Relaxed structures from a DFT study of these cases:
- the reaction Zr* + F* + H2(g) → ZrH* + HF(g) at the added Zr atom (originally bonded to 6 F) on β-ZrF4(100) with one added ZrF4 unit
- the reaction ZrH* + 3 F* → ZrHF3(g) at the added Zr atom (originally bonded to 6 F) on β-ZrF4(100) with one added ZrF4 unit
- the reaction Zr* + 4 F* → ZrF4(g) at the added Zr atom (originally bonded to 6 F) on β-ZrF4(100) with one added ZrF4 unit
- the reaction Zr* + 4 F* + H2(g) → ZrHF3(g) + HF(g) at the added Zr atom (originally bonded to 6 F) on β-ZrF4(100) with one added ZrF4 unit
- the etch reaction ZrF4(s) + H2(g) → ZrHF3(g) + HF(g) of bulk ZrF4 (C2/c)
- the reaction Zr* + F* + SiH4(g) → ZrH* + SiH3F(g) at the added Zr atom (originally bonded to 6 F) on β-ZrF4(100) with one added ZrF4 unit
- the reaction Zr* + 4 F* + SiH4(g) → ZrHF3(g) + SiH3F(g) at the added Zr atom (originally bonded to 6 F) on β-ZrF4(100) with one added ZrF4 unit
- the added Zr atom (originally bonded to 6 F) carrying 1 H (the surface has 1 F fewer) on β-ZrF4(100) with one added ZrF4 unit

They can include metastable forms and reference structures, such as a clean host or a free molecule. Learned potentials proposed many of the starting structures, and made any amorphous part.

A slab (F131HZr33), relaxed in r2SCAN+rVV10 with the first 54 atoms held:
165
Lattice="12.5928 0 0 3.1541 12.1914 0 0 0 35" pbc="T T F"
F 8.293 0.229 6.013
F 3.203 1.425 6
F 3.574 6.325 6.014
F 11.076 7.521 6
F 10.513 4.226 6.604
F 6.764 6.041 6.618
F 5.794 10.322 6.604
F 14.638 12.137 6.617
F 1.495 4.386 6.896
F 9.369 10.482 6.896
F 5.878 0.895 7.079
F 13.751 6.991 7.079
F 4.005 3.724 7.285
F 11.879 9.819 7.285
Zr 4.113 1.719 7.613
Zr 2.83 5.574 7.57
Zr 11.987 7.815 7.613
Zr 10.704 11.67 7.57
F 10.845 2.102 8.087
F 6.126 8.197 8.088
F 8.74 5.354 8.188
F 4.021 11.45 8.188
F 11.486 5.972 8.32
F 6.767 12.068 8.32
F 4.787 5.819 8.4
F 12.66 11.915 8.4
Zr 11.532 0.152 8.48
Zr 10.416 4.125 8.471
Zr 6.812 6.248 8.48
Zr 5.697 10.221 8.471
F 7.436 0.999 9.049
F 2.662 2.151 9
F 2.717 7.094 9.049
F 10.536 8.247 9.001
F 0.376 1.393 9.327
F 5.309 2.244 9.284
F 8.855 3.015 9.265
F 12.305 3.808 9.312
F 6.688 4.335 9.289
F 8.249 7.488 9.327
F 13.182 8.34 9.285
F 4.135 9.111 9.265
F 7.586 9.904 9.312
F 14.561 10.431 9.289
F 2.225 4.56 9.396
F 10.1 10.656 9.396
F 10.72 0.757 10.428
Zr 7.088 2.545 10.386
Zr 1.327 2.974 10.4
F 10.132 5.055 10.414
F 6.001 6.853 10.428
Zr 2.369 8.641 10.386
Zr 9.201 9.069 10.4
F 5.413 11.15 10.414
F 6.197 0.952 11.421
F 1.833 1.183 11.44
F 14.034 7.05 11.432
F 11.017 9.473 11.42
F 8.639 1.634 11.488
F 3.076 3.343 11.507
F 8.039 4.039 11.459
F 13.371 4.65 11.529
F 9.714 7.297 11.462
F 3.905 7.728 11.508
F 3.314 10.142 11.479
F 12.293 2.446 11.568
F 5.629 3.491 11.564
F 7.557 8.555 11.558
F 13.508 9.542 11.569
F 8.696 10.728 11.558
Zr 9.378 5.38 12.345
F 7.487 6.174 12.32
Zr 4.669 11.488 12.346
F 12.217 0.084 12.383
Zr 10.606 1.458 12.372
F 10.309 3.483 12.37
Zr 5.887 7.555 12.356
F 5.569 9.575 12.381
F 5.083 5.702 12.776
F 11.385 5.694 12.806
F 6.669 11.788 12.752
F 12.969 11.768 12.753
F 4.574 1.795 13.109
F 2.681 5.17 13.121
Zr 13.402 5.98 13.141
F 10.576 11.336 13.141
Zr 4.305 3.823 13.189
Zr 12.146 9.912 13.159
Zr 8.681 12.115 13.156
F 12.464 7.887 13.279
F 10.339 8.968 13.737
F 6.872 1.339 13.927
F 2.224 7.377 13.868
F 1.528 0.672 13.955
F 9.301 1.774 13.976
F 13.093 4.018 14.007
F 8.637 4.277 14.001
F 9.324 6.689 13.985
F 4.624 7.905 14.038
F 7.105 7.915 14.036
F 14.137 9.78 14.021
F 8.293 10.244 14.047
F 11.812 1.86 14.08
F 2.683 2.847 14.094
F 6.187 3.667 14.11
F 3.985 10.421 14.091
F 4.873 0.301 15.121
Zr 0.983 2.311 15.138
Zr 7.826 2.71 15.148
F 4.118 4.611 15.12
F 12.88 6.194 15.14
Zr 8.851 8.456 15.052
Zr 3.068 8.805 15.072
F 11.965 10.506 15.116
F 10.781 7.683 15.801
F 8.12 0.836 16.104
F 13.87 8.261 16.076
F 0.24 0.644 16.175
F 9.567 3.028 16.195
F 3.403 6.988 16.195
F 7.303 9.209 16.202
F 9.744 9.912 16.219
F 2.621 1.494 16.27
F 6.113 2.312 16.334
F 1.833 3.959 16.301
F 7.47 4.411 16.365
F 4.725 9.112 16.418
F 15.192 10.28 16.442
F 12.154 3.017 16.463
F 8.414 6.98 16.45
F 13.314 11.832 16.935
Zr 12.331 7.196 16.965
Zr 4.54 1.18 17.076
Zr 3.334 5.135 17.084
F 11.446 5.365 17.061
F 5.384 5.514 17.171
Zr 11.223 11.174 17.171
F 6.769 11.503 17.214
F 4.054 3.209 17.417
F 12.198 9.307 17.448
F 9.349 12.145 17.443
F 13.977 6.173 17.621
Zr 15.118 11.816 17.815
Zr 7.341 5.801 17.912
Zr 6.067 9.696 17.885
Zr 10.733 3.479 17.975
F 6.312 7.611 18.007
F 9.215 4.908 18.142
F 4.456 11.191 18.062
F 11.765 1.517 18.454
F 11.015 7.402 18.529
H 10.241 10.123 18.562
F 7.95 9.632 18.712
F 9.386 2.42 18.789
F 11.71 11.912 18.834
F 4.327 1.122 18.944
F 3.429 5.318 18.948
F 8.485 7.038 19.216
F 14.598 10.828 19.327
F 11.756 4.122 19.43
F 6.763 4.809 19.392
F 5.41 9.424 19.628
Zr 9.643 8.702 19.705
F 11.259 8.891 20.66
F 8.634 9.056 21.25

A slab (F131HZr33), relaxed in r2SCAN+rVV10 with the first 54 atoms held:
165
Lattice="12.5928 0 0 3.1541 12.1914 0 0 0 35" pbc="T T F"
F 8.293 0.229 6.013
F 3.203 1.425 6
F 3.574 6.325 6.014
F 11.076 7.521 6
F 10.513 4.226 6.604
F 6.764 6.041 6.618
F 5.794 10.322 6.604
F 14.638 12.137 6.617
F 1.495 4.386 6.896
F 9.369 10.482 6.896
F 5.878 0.895 7.079
F 13.751 6.991 7.079
F 4.005 3.724 7.285
F 11.879 9.819 7.285
Zr 4.113 1.719 7.613
Zr 2.83 5.574 7.57
Zr 11.987 7.815 7.613
Zr 10.704 11.67 7.57
F 10.845 2.102 8.087
F 6.126 8.197 8.088
F 8.74 5.354 8.188
F 4.021 11.45 8.188
F 11.486 5.972 8.32
F 6.767 12.068 8.32
F 4.787 5.819 8.4
F 12.66 11.915 8.4
Zr 11.532 0.152 8.48
Zr 10.416 4.125 8.471
Zr 6.812 6.248 8.48
Zr 5.697 10.221 8.471
F 7.436 0.999 9.049
F 2.662 2.151 9
F 2.717 7.094 9.049
F 10.536 8.247 9.001
F 0.376 1.393 9.327
F 5.309 2.244 9.284
F 8.855 3.015 9.265
F 12.305 3.808 9.312
F 6.688 4.335 9.289
F 8.249 7.488 9.327
F 13.182 8.34 9.285
F 4.135 9.111 9.265
F 7.586 9.904 9.312
F 14.561 10.431 9.289
F 2.225 4.56 9.396
F 10.1 10.656 9.396
F 10.72 0.757 10.428
Zr 7.088 2.545 10.386
Zr 1.327 2.974 10.4
F 10.132 5.055 10.414
F 6.001 6.853 10.428
Zr 2.369 8.641 10.386
Zr 9.201 9.069 10.4
F 5.413 11.15 10.414
F 14.068 7.057 11.434
F 9.709 7.301 11.448
F 11.004 9.435 11.439
F 6.201 0.973 11.455
F 1.841 1.193 11.456
F 8.641 1.629 11.481
F 3.098 3.361 11.488
F 5.616 3.496 11.543
F 8.035 4.034 11.467
F 3.926 7.74 11.51
F 3.317 10.138 11.48
F 8.678 10.736 11.541
F 12.288 2.456 11.565
F 13.412 4.635 11.559
F 7.551 8.558 11.555
F 13.506 9.586 11.556
Zr 9.384 5.388 12.332
F 7.491 6.178 12.321
F 12.226 0.095 12.353
Zr 10.608 1.47 12.363
F 10.301 3.488 12.368
Zr 5.89 7.559 12.373
F 5.58 9.592 12.414
Zr 4.67 11.485 12.351
F 5.083 5.702 12.804
F 11.393 5.686 12.76
F 6.678 11.801 12.771
F 12.995 11.787 12.775
F 10.595 11.323 13.025
Zr 12.163 9.924 13.129
F 4.626 1.793 13.177
Zr 4.301 3.807 13.168
F 2.684 5.178 13.209
Zr 13.393 5.992 13.181
F 12.459 7.896 13.171
Zr 8.695 12.09 13.168
F 9.382 6.743 13.94
F 2.218 7.435 13.856
F 10.482 9.018 13.927
F 1.498 0.614 13.986
F 9.283 1.807 13.959
F 2.625 2.799 13.979
F 6.267 3.636 14.026
F 13.056 4.029 14.043
F 8.656 4.346 14.014
F 7.131 7.908 14.042
F 8.368 10.19 14.032
F 6.906 1.224 14.056
F 11.795 1.843 14.082
F 4.632 7.942 14.051
F 14.021 9.775 14.11
F 3.894 10.406 14.08
F 4.872 0.221 15.135
Zr 0.974 2.304 15.129
Zr 7.845 2.764 15.141
F 4.191 4.46 15.122
F 12.815 6.274 15.104
Zr 8.887 8.396 15.101
Zr 3.049 8.802 15.119
F 11.925 10.82 15.105
F 10.664 7.645 15.978
F 9.629 3.155 16.108
F 3.5 6.953 16.112
F 0.203 0.671 16.232
F 8.282 0.945 16.23
F 2.642 1.427 16.217
F 1.93 3.805 16.229
F 13.96 8.236 16.176
F 7.331 9.173 16.236
F 6.09 2.301 16.262
F 9.704 9.99 16.267
F 7.464 4.349 16.437
F 8.28 6.879 16.374
F 15.048 10.404 16.441
F 12.173 3.048 16.49
F 4.649 9.184 16.474
Zr 4.528 1.188 17.04
Zr 3.364 5.107 17.043
Zr 11.182 11.213 16.998
F 5.418 5.528 17.129
Zr 12.4 7.212 17.18
F 12.055 9.389 17.21
F 6.822 11.477 17.183
F 11.507 5.367 17.266
F 14.077 5.908 17.323
F 6.283 0.047 17.409
F 4.066 3.17 17.467
F 13.085 11.765 17.644
Zr 6.09 9.71 17.899
Zr 15.163 11.816 17.903
Zr 10.709 3.477 17.972
Zr 7.317 5.81 17.967
F 6.246 7.648 18.032
F 4.508 11.228 18.033
F 9.181 4.895 18.208
F 11.759 1.523 18.466
F 10.733 7.476 18.514
F 9.313 2.307 18.58
F 8.031 9.744 18.706
F 13.228 7.712 18.802
F 4.375 1.044 18.913
F 3.491 5.344 18.9
F 10.564 10.546 18.859
F 8.375 7.109 19.203
F 6.691 4.788 19.409
F 11.565 3.98 19.576
F 14.93 10.978 19.562
Zr 9.633 8.775 19.69
F 5.543 9.566 19.688
F 11.017 8.878 20.951
H 8.501 8.703 21.124

A slab (F131HZr33), relaxed in r2SCAN+rVV10 with the first 54 atoms held:
165
Lattice="12.5928 0 0 3.1541 12.1914 0 0 0 35" pbc="T T F"
F 8.293 0.229 6.013
F 3.203 1.425 6
F 3.574 6.325 6.014
F 11.076 7.521 6
F 10.513 4.226 6.604
F 6.764 6.041 6.618
F 5.794 10.322 6.604
F 14.638 12.137 6.617
F 1.495 4.386 6.896
F 9.369 10.482 6.896
F 5.878 0.895 7.079
F 13.751 6.991 7.079
F 4.005 3.724 7.285
F 11.879 9.819 7.285
Zr 4.113 1.719 7.613
Zr 2.83 5.574 7.57
Zr 11.987 7.815 7.613
Zr 10.704 11.67 7.57
F 10.845 2.102 8.087
F 6.126 8.197 8.088
F 8.74 5.354 8.188
F 4.021 11.45 8.188
F 11.486 5.972 8.32
F 6.767 12.068 8.32
F 4.787 5.819 8.4
F 12.66 11.915 8.4
Zr 11.532 0.152 8.48
Zr 10.416 4.125 8.471
Zr 6.812 6.248 8.48
Zr 5.697 10.221 8.471
F 7.436 0.999 9.049
F 2.662 2.151 9
F 2.717 7.094 9.049
F 10.536 8.247 9.001
F 0.376 1.393 9.327
F 5.309 2.244 9.284
F 8.855 3.015 9.265
F 12.305 3.808 9.312
F 6.688 4.335 9.289
F 8.249 7.488 9.327
F 13.182 8.34 9.285
F 4.135 9.111 9.265
F 7.586 9.904 9.312
F 14.561 10.431 9.289
F 2.225 4.56 9.396
F 10.1 10.656 9.396
F 10.72 0.757 10.428
Zr 7.088 2.545 10.386
Zr 1.327 2.974 10.4
F 10.132 5.055 10.414
F 6.001 6.853 10.428
Zr 2.369 8.641 10.386
Zr 9.201 9.069 10.4
F 5.413 11.15 10.414
F 14.064 7.053 11.428
F 9.71 7.299 11.45
F 11.018 9.424 11.412
F 6.182 0.985 11.457
F 1.844 1.196 11.457
F 8.638 1.622 11.486
F 3.1 3.367 11.491
F 8.037 4.026 11.466
F 3.926 7.739 11.51
F 3.323 10.139 11.473
F 8.665 10.736 11.534
F 12.29 2.456 11.566
F 5.617 3.495 11.555
F 13.414 4.633 11.566
F 7.551 8.554 11.556
F 13.521 9.581 11.572
F 12.232 0.099 12.346
Zr 9.382 5.386 12.329
F 7.488 6.168 12.303
Zr 10.611 1.467 12.363
F 10.301 3.482 12.362
Zr 5.89 7.558 12.371
F 5.587 9.597 12.42
Zr 4.673 11.486 12.352
F 5.087 5.701 12.822
F 11.388 5.679 12.778
F 6.68 11.814 12.775
F 13.011 11.782 12.771
F 10.596 11.339 12.943
Zr 12.151 9.929 13.115
F 4.629 1.794 13.221
Zr 4.299 3.807 13.178
F 2.685 5.189 13.226
Zr 13.392 5.998 13.18
F 12.439 7.891 13.166
Zr 8.699 12.09 13.171
F 2.213 7.466 13.832
F 9.356 6.737 13.934
F 10.451 9.04 13.88
F 1.494 0.604 13.996
F 9.296 1.8 13.969
F 2.596 2.802 13.955
F 6.274 3.628 14.04
F 8.665 4.335 14.011
F 4.64 7.95 14.048
F 7.134 7.887 14.034
F 8.36 10.197 14.02
F 6.923 1.212 14.064
F 11.802 1.841 14.087
F 13.044 4.04 14.056
F 3.864 10.399 14.064
F 13.953 9.756 14.176
F 11.844 10.916 15.038
Zr 0.976 2.311 15.132
Zr 7.855 2.757 15.142
F 4.18 4.409 15.137
F 12.867 6.289 15.116
Zr 8.884 8.4 15.09
Zr 3.053 8.792 15.121
F 4.922 0.202 15.167
F 10.698 7.62 15.853
F 3.527 6.884 16.049
F 9.625 3.16 16.126
F 2.688 1.428 16.196
F 1.915 3.804 16.246
F 7.273 9.186 16.158
F 0.24 0.699 16.261
F 8.284 0.958 16.26
F 6.12 2.296 16.301
F 14.083 8.204 16.278
F 9.703 9.968 16.259
F 7.477 4.376 16.417
F 8.32 6.933 16.442
F 15.064 10.448 16.403
F 12.16 3.083 16.493
F 4.623 9.141 16.507
F 12.155 9.41 16.982
Zr 11.197 11.201 16.973
Zr 4.553 1.189 17.061
Zr 3.343 5.105 17.06
F 5.421 5.491 17.13
Zr 12.364 7.257 17.154
F 6.856 11.475 17.239
F 11.446 5.439 17.341
F 14.07 5.918 17.396
F 6.312 0.003 17.48
F 4.061 3.169 17.479
F 13.092 11.759 17.639
Zr 6.117 9.689 17.88
Zr 15.174 11.81 17.902
Zr 10.713 3.49 17.99
Zr 7.302 5.794 17.959
F 6.244 7.616 18.03
F 4.514 11.196 18.041
F 9.159 4.892 18.237
H 10.716 7.804 18.159
F 11.758 1.513 18.463
F 9.326 2.32 18.607
F 8.072 9.55 18.575
F 10.742 10.339 18.811
F 4.402 1.076 18.933
F 3.525 5.37 18.91
F 13.029 7.743 18.86
F 8.383 7.096 19.279
F 6.684 4.836 19.445
F 14.917 10.94 19.544
F 11.601 3.955 19.584
Zr 9.695 8.654 19.681
F 5.655 9.569 19.699
F 10.691 7.499 20.774
F 9.263 9.863 21.07

A slab (F131HZr33), relaxed in r2SCAN+rVV10 with the first 54 atoms held:
165
Lattice="12.5928 0 0 3.1541 12.1914 0 0 0 35" pbc="T T F"
F 8.293 0.229 6.013
F 3.203 1.425 6
F 3.574 6.325 6.014
F 11.076 7.521 6
F 10.513 4.226 6.604
F 6.764 6.041 6.618
F 5.794 10.322 6.604
F 14.638 12.137 6.617
F 1.495 4.386 6.896
F 9.369 10.482 6.896
F 5.878 0.895 7.079
F 13.751 6.991 7.079
F 4.005 3.724 7.285
F 11.879 9.819 7.285
Zr 4.113 1.719 7.613
Zr 2.83 5.574 7.57
Zr 11.987 7.815 7.613
Zr 10.704 11.67 7.57
F 10.845 2.102 8.087
F 6.126 8.197 8.088
F 8.74 5.354 8.188
F 4.021 11.45 8.188
F 11.486 5.972 8.32
F 6.767 12.068 8.32
F 4.787 5.819 8.4
F 12.66 11.915 8.4
Zr 11.532 0.152 8.48
Zr 10.416 4.125 8.471
Zr 6.812 6.248 8.48
Zr 5.697 10.221 8.471
F 7.436 0.999 9.049
F 2.662 2.151 9
F 2.717 7.094 9.049
F 10.536 8.247 9.001
F 0.376 1.393 9.327
F 5.309 2.244 9.284
F 8.855 3.015 9.265
F 12.305 3.808 9.312
F 6.688 4.335 9.289
F 8.249 7.488 9.327
F 13.182 8.34 9.285
F 4.135 9.111 9.265
F 7.586 9.904 9.312
F 14.561 10.431 9.289
F 2.225 4.56 9.396
F 10.1 10.656 9.396
F 10.72 0.757 10.428
Zr 7.088 2.545 10.386
Zr 1.327 2.974 10.4
F 10.132 5.055 10.414
F 6.001 6.853 10.428
Zr 2.369 8.641 10.386
Zr 9.201 9.069 10.4
F 5.413 11.15 10.414
F 14.063 7.056 11.431
F 11.01 9.434 11.428
F 6.197 0.974 11.452
F 1.843 1.195 11.456
F 8.64 1.628 11.483
F 3.099 3.365 11.487
F 5.617 3.497 11.544
F 8.035 4.033 11.466
F 9.709 7.301 11.453
F 3.925 7.739 11.509
F 3.319 10.138 11.479
F 8.675 10.734 11.541
F 12.289 2.456 11.565
F 13.413 4.635 11.56
F 7.551 8.557 11.556
F 13.51 9.582 11.563
Zr 9.383 5.386 12.332
F 7.491 6.176 12.319
F 12.227 0.095 12.351
Zr 10.608 1.468 12.364
F 10.302 3.486 12.367
Zr 5.89 7.559 12.372
F 5.582 9.594 12.415
Zr 4.67 11.486 12.351
F 5.084 5.702 12.807
F 11.392 5.686 12.764
F 6.677 11.804 12.77
F 12.998 11.785 12.775
F 10.595 11.328 13.006
Zr 12.157 9.925 13.126
F 4.625 1.793 13.181
Zr 4.302 3.808 13.168
F 2.685 5.182 13.215
Zr 13.393 5.994 13.179
F 12.453 7.895 13.179
Zr 8.695 12.091 13.167
F 2.217 7.447 13.843
F 9.374 6.732 13.948
F 10.458 9.021 13.895
F 1.496 0.614 13.987
F 9.286 1.802 13.963
F 2.618 2.803 13.969
F 6.267 3.632 14.027
F 13.051 4.03 14.04
F 8.659 4.337 14.012
F 4.635 7.946 14.048
F 7.133 7.9 14.045
F 8.36 10.196 14.035
F 6.91 1.224 14.052
F 11.795 1.842 14.082
F 14.006 9.775 14.126
F 3.889 10.407 14.077
F 4.885 0.227 15.137
Zr 0.973 2.309 15.127
Zr 7.845 2.758 15.142
F 4.194 4.448 15.125
F 12.834 6.271 15.108
Zr 8.888 8.395 15.099
Zr 3.05 8.802 15.115
F 11.896 10.827 15.094
F 10.696 7.652 15.932
F 9.623 3.148 16.118
F 3.504 6.938 16.088
F 0.206 0.681 16.238
F 8.272 0.937 16.236
F 2.648 1.441 16.205
F 1.927 3.811 16.225
F 13.988 8.226 16.193
F 7.322 9.172 16.227
F 6.099 2.3 16.274
F 9.703 9.979 16.262
F 7.464 4.364 16.422
F 8.32 6.901 16.419
F 15.049 10.413 16.435
F 12.17 3.064 16.487
F 4.641 9.17 16.48
Zr 4.528 1.189 17.039
Zr 3.363 5.109 17.041
Zr 11.177 11.2 17.005
F 5.419 5.546 17.125
Zr 12.399 7.224 17.171
F 12.098 9.4 17.172
F 6.798 11.488 17.151
F 11.496 5.39 17.292
F 14.081 5.912 17.331
F 6.277 0.036 17.43
F 4.07 3.173 17.466
F 13.078 11.771 17.65
Zr 6.089 9.721 17.891
Zr 15.157 11.819 17.901
Zr 10.712 3.478 17.976
Zr 7.315 5.799 17.97
F 6.289 7.654 18.047
F 4.5 11.229 18.034
F 9.178 4.89 18.205
F 10.688 7.588 18.449
F 11.762 1.529 18.463
F 9.32 2.31 18.592
F 8.011 9.803 18.693
F 13.186 7.689 18.82
F 10.55 10.461 18.835
F 4.346 1.039 18.909
F 3.5 5.349 18.898
F 8.367 7.037 19.299
F 6.68 4.742 19.382
F 11.563 3.982 19.583
F 14.923 10.983 19.561
Zr 9.561 8.744 19.724
F 5.534 9.556 19.678
H 11.055 8.886 20.772
F 8.562 8.848 21.309
